Computed values

formula; symmetry; case; method; remark; result
amorphous In-Ga-Zn oxide (In:Ga:Zn = 10:1:1); -; "O atom (bonded to 2 In and 1 Zn; 2.80 Å from the defect) at an O vacancy holding one H (charge +1; as H on metal; the missing O was bonded to 3 In; nearest metals In at 2.1 Å, In at 2.3 Å, In at 2.4 Å, In at 2.9 Å and Zn at 3.2 Å)"; LAK on r²SCAN geometries; "such values missed their lab check; a learned potential made the glass"; quadrupole coupling C_Q of ¹⁷O 4.21 MHz
bare monoclinic HfO2(-111) substrate; -; ordered monolayer of the phosphonic acid C8H19O3P (R-PO(OH)2 → RPO3H* + H*, R = octyl, H* on a surface anion), coverage 2.29 molecules nm⁻², 1 per surface cell; rev-vdW-DF2; "this kind of calculation missed its lab check; such changes were mostly too negative; protons moved, so the layer isn't quite the equation's product"; change in work function on coating (the step in the vacuum level, with no band bending) -1.29 eV
amorphous HfO2 MIM capacitor with Pt(111) electrodes; -; "O atom (bonded to 2 Hf at 2.06 to 2.07 Å and 1 Pt at 2.21 Å; 2.3 Å into the amorphous HfO2 from the electrode's outer plane) in a stack"; PBEsol ΔSCF on r²SCAN geometries; "atoms' shifts narrowly missed their lab check; one small model of the interface; the stack has a lower, rebuilt form; the oxide's binding energies are probably too high"; core-level O 1s binding energy (from the Fermi level, calibrated to one measured line) 529.35 eV
gas-phase reaction MoO2Br2 + Si(OH)(OSiH3)3 → MoO(OSi(OSiH3)3)(OH)Br2; -; "second reactant: a molecular model of a lone silanol; surface modeled: silica"; ωB97M-V//ωB97X-D3(BJ); not checked against measurements; "reaction enthalpy at 298 K -29.1 kJ/mol; Gibbs energy of reaction at 100 °C and 1 bar 52.6 kJ/mol; Gibbs energy of reaction at 200 °C and 1 bar 74.4 kJ/mol; Gibbs energy of reaction at 300 °C and 1 bar 95.9 kJ/mol; Gibbs energy of reaction at 400 °C and 1 bar 117.3 kJ/mol"
O vacancy near the interface of monoclinic HfO2 with its (001) face on amorphous SiO2; -; 2-coordinated site (all Si) in amorphous SiO2, 3.4 Å away from interface 1; TASK; "one site in one model; shallow levels aren't counted"; "stable charge with the Fermi level at the VBM of monoclinic HfO2 2 e; stable charge with the Fermi level at the CBM of monoclinic HfO2 0.00 e"
bare ruthenium(0001); -; reaction aniline → NHPh* + H* (by N-H scission), in-plane cell area 1.01 nm², pressure of the gas 10 Pa; transition-state theory on rev-vdW-DF2//r²SCAN+rVV10; "this method missed its lab check on sticking probabilities; assumes that the H is carried off; with estimated vibrations"; "log10 of the net rate per site in s⁻¹, ignoring competing reactions (150 °C) 4.2; log10 of the net rate per site in s⁻¹, ignoring competing reactions (250 °C) 4.4; log10 of the net rate per site in s⁻¹, ignoring competing reactions (350 °C) 4.3; log10 of the net rate per site in s⁻¹, ignoring competing reactions (450 °C) 4.3"
a-Si3N4 with 4.3 NH2/nm² and 4.3 NH/nm²; -; "I atom (in a molecule with no bond to the surface; accepting an H bond from N) of intact adsorbed SiH2I2, adsorbate coverage of 0.86 per nm²"; r²SCAN+rVV10; "one small patch, and a learned potential made the glass; the surface is metastable, as it has a lower form; partly dissociated, with a bond stretched by over 18%"; "hydrogen-bond length from H to its acceptor (accepted from N) 2.70 Å; height above the adsorbate-free surface's top heavy atom 1.6 Å"
amorphous indium gallium zinc oxide with an atomic ratio of In:Ga:Zn = 4:2:3; -; "O atom (bonded to 1 In, 1 Ga and 2 Zn; 2.63 Å from the defect) at interstitial H (charge +1; as a hydroxyl; nearest metals Ga at 2.5 Å, In at 2.5 Å, In at 2.6 Å, Ga at 2.7 Å and In at 2.8 Å)"; r2SCAN; "not checked against measurements; a learned potential made the glass; without the cell's charged background, about 0.2 eV higher per unit of positive charge; with the core hole its sign may differ"; "initial-state O 1s binding-energy shift (relative to its element's mean in the defect-free film) -0.08 eV; initial-state O 1s binding-energy shift (relative to the same atom without the defect) -0.05 eV"
HfO2/SiO2 on s-Si0.75Ge0.25(001) (pseudomorphic to Si); -; "Ge atom (bonded to 2 Si at 2.38 to 2.39 Å and 2 Ge at 2.41 to 2.42 Å; 7.3 Å into the Si0.75Ge0.25 from the Si0.75Ge0.25/SiO2 interface at the channel's upper face) in a stack"; PBEsol ΔSCF on HSE06 geometries; "atoms' shifts narrowly missed their lab check; one small model of the interface; the alloy is an ordered stand-in"; "core-level Ge 2p binding-energy shift (relative to the mean line inside the Si0.75Ge0.25) 0.00 eV; initial-state part of the Ge 2p shift (relative to the mean line inside the Si0.75Ge0.25) 0.02 eV; final-state (screening) part of the Ge 2p shift (relative to the mean line inside the Si0.75Ge0.25) -0.02 eV"
the reaction CH3CH2CH2* → CH3CHCH2* + H* on Al/Ir-terminated IrAl(110); -; -; rev-vdW-DF2; -; "C-H distance in the transition state (breaking bond) 1.58 Å; magnitude of the transition state's imaginary frequency (rigid slab) 737 cm-1; net Bader charge on the adsorbate in the transition state -0.17 e; zero-point correction to the forward barrier -0.11 eV"
the aqueous equilibrium [Cr(OH)3(H2O)3] ⇌ [Cr(OH)4(H2O)2]⁻ + H⁺; -; -; PBE0-D3(BJ)/SMD//B3LYP-D4 with no outer waters and a literature proton hydration energy; "the same calculation in ωB97M-V/SMD missed its lab check; the method's mean absolute error on like measurements is 4.1 log units"; pKa at 25 °C 13.0
amorphous ternary oxide containing gallium and zinc in a mole ratio of 1 to 5; -; "Zn atom (bonded to 4 O; 3.93 Å from the defect) at an O vacancy holding one H (charge +1; as H on metal; the missing O was bonded to 1 Ga and 2 Zn; nearest metals Ga at 1.9 Å, Zn at 2.0 Å, Zn at 2.6 Å, Zn at 2.8 Å and Zn at 2.9 Å)"; HSE06 on r²SCAN geometries; "such values missed their lab check; a learned potential made the glass; includes a lasting rearrangement of the glass"; quadrupole coupling C_Q of ⁶⁷Zn 28.0 MHz
isolated slab with 6 metal-atom layers built from bulk P21/c Hf0.5Zr0.5O2 in the (001) orientation; -; Hf/Zr alternating plane by plane, after adsorption of 4 H2O per side per 27 Å² cell; one-shot HSE06 on r²SCAN+rVV10 orbitals and geometries; "not checked against measurements; some molecules are loosely bound and turn easily; sensitive to the arrangement of H"; change in ionisation energy from the bare film (from the bulk band edge, mean of both faces) -1.63 eV
formation of MoO(SiH3)(OH)Br2 from MoO2Br2 and SiH4 via gas-phase addition; -; -; CCSD(T)//ωB97X-D3(BJ); "not checked against measurements; its basis overbinds saddles with such heavy atoms, so the barrier is probably too low"; activation enthalpy at 298 K (from separated reactants, singlet path) 174.1 kJ/mol
baddeleyite (zirconia); -; carbon-carbon pair (C_O–C_O), charge +2, on the O site with 3 Zr at 2.05 to 2.16 Å, atom: C with 1 C at 1.25 Å and 3 Zr at 2.38 to 2.72 Å, part of the defect; r²SCAN ΔSCF; "such values missed their lab check; less sure, as charge may have moved towards the hole"; "core-level C 1s binding-energy shift (relative to interstitial C at charge +4) -8.06 eV; final-state (screening) part of the C 1s shift (relative to interstitial C at charge +4) -0.92 eV"
melt-quenched amorphous InGaZnO4 (quench rate 3 K/ps); -; "Zn atom (bonded to 4 O; 2.56 Å from the defect) at interstitial H (charge -1; as a hydroxyl; nearest metals In at 2.5 Å, Zn at 2.6 Å, In at 2.6 Å, Ga at 2.8 Å and Zn at 2.8 Å)"; LAK on r²SCAN geometries; "such values missed their lab check; a learned potential made the glass; it may ionize in a larger cell; metals trap two of the electrons, and in HSE06 such forms are almost never as stable as charge +1"; quadrupole coupling C_Q of ⁶⁷Zn -13.1 MHz
amorphous indium gallium zinc oxide with an atomic ratio of In:Ga:Zn = 3:1:2; -; "H atom (neighbours Zn at 1.73 Å (which has 4 O); nearest O at 2.24 and 2.44 Å) with the most spin in its sphere at interstitial H (charge 0; as H on metal; nearest metals Zn at 1.7 Å, In at 2.6 Å, In at 2.7 Å, Zn at 3.0 Å and Ga at 3.0 Å)"; HSE06 on r²SCAN geometries; "a learned potential made the glass; the structure isn't a minimum in HSE06; this form is never the stable one in HSE06"; "isotropic ¹H hyperfine coupling 1074 MHz; principal ¹H hyperfine value (smallest in size) 1070 MHz; principal ¹H hyperfine value (middle in size) 1074 MHz; principal ¹H hyperfine value (largest in size) 1076 MHz"
β-gallium oxide; -; vacancy-hydrogen pair (V_Ga–H_i), charge -2, on the Ga site with 4 O at 1.84 to 1.87 Å, the Ga site with 4 O at 1.84 to 1.87 Å and the Ga site with 4 O at 1.84 to 1.87 Å, atom: Ga with 6 O at 1.94 to 2.02 Å, part of the defect; r²SCAN ΔSCF; such values missed their lab check, which had only other elements; "core-level Ga 2p binding-energy shift (relative to the mean over Ga's sites in the perfect crystal) -0.74 eV; initial-state part of the Ga 2p shift (relative to the mean over Ga's sites in the perfect crystal) -0.75 eV; final-state (screening) part of the Ga 2p shift (relative to the mean over Ga's sites in the perfect crystal) 0.01 eV"
clean (111) surface of copper; -; "O atom (bonded to C, and to Cu of the surface; accepting an H bond from O) of intact adsorbed hexafluoroacetylacetone (enol), adsorbate coverage of 1.14 per nm²"; r²SCAN+rVV10; -; "bond length O-C 1.31 Å; bond length O-Cu (to the surface) 2.06 Å; hydrogen-bond length from H to its acceptor (accepted from O) 1.74 Å; height above the adsorbate-free surface's top heavy atom 2.1 Å"
a-TiO2 with an OH site density of 4.1 sites/nm²; -; "tricarbonyl(trimethylenemethane)ruthenium adsorbed on a full inhibitor layer of butanethiol (bound by BuSH + OH* → C4H9S* + H2O; 2.7 per nm²), less one molecule per cell,, in-plane cell area 1.46 nm², pressure of the gas 10 Pa"; transition-state theory on r²SCAN+rVV10; "not checked against measurements; one patch of a glass that a learned potential made; with estimated vibrations"; log10 of the equilibrium fractional coverage by the intact molecule, ignoring reactions (250 °C) -8.6
H_i near the SiO2/4H-SiC interface, polar (0001) and (000-1) faces; -; 7.0 Å into the 4H-SiC from interface 2, the C face, (000-1), of 4H-SiC against SiO2, bonded to 1 C + 1 Si at charge +1, bonded to 4 Si at charge -1; HSE06; "one site in one model; this method missed its lab check"; "transition level above valence band of 4H-SiC (+1/-1) 1.79 eV; transition level below conduction band of 4H-SiC (+1/-1) 1.34 eV; transition level above valence band of amorphous SiO2 (+1/-1) 4.26 eV; transition level below conduction band of amorphous SiO2 (+1/-1) 3.22 eV"
Si(100)-(2×1):Cl with one Cl on each dimer atom; -; "etch step (*Ge)SiCl3 + Cl(g) → *Ge• + SiCl4(g) (Cl• breaking the last Si-Ge back bond, from the Si side; once the site has reacted with 2 Cl2; Ge in place of two of the site's Si neighbours), 1.18 nm² surface cell"; transition-state theory on RPBE//r²SCAN+rVV10; "r2SCAN+rVV10 missed its lab check on barriers; includes the strain of a crowded layer; semilocal DFT tends to lower or remove radicals' barriers; without the halogen atom's spin-orbit coupling"; "log10 of the rate of crossing the barrier in s⁻¹ (from the gas at 1 Torr, per free site, 25 °C) 0.3; log10 of the rate of crossing the barrier in s⁻¹ (from the gas at 1 Torr, per free site, 250 °C) 2.2; log10 of the rate of crossing the barrier in s⁻¹ (from the gas at 1 Torr, per free site, 600 °C) 3.2"
zincblende indium arsenide; No. 216; nitrogen-for-arsenic substitution (N_As), neutral charge state, defect density 1×10²⁰ cm⁻³; HSE06 (partly with r²SCAN force constants) + T-matrix and Boltzmann transport; the same calculation in r2SCAN missed its lab check; "lattice thermal conductivity at 200 K 31.2 W/(m K); lattice thermal conductivity at 400 K 15.7 W/(m K); lattice thermal conductivity at 600 K 10.0 W/(m K)"
germanium (space group Fd-3m) substitutionally doped with carbon to 8.1×10²⁰ atoms/cm³ (1.85 atomic percent); -; periodic arrangement of neutral dopant atoms, undoped bulk r2SCAN cell dimensions, without spin-orbit coupling, E_CBM evaluated at L; TASK on r²SCAN geometries; "the same calculation in HSE06 missed its lab check; other states lie between the host-like edges; the band edge that is followed isn't the host's outermost in this method; the doped cell is a semimetal"; theoretical change in the band gap on doping (between the host-like band edges) -0.276 eV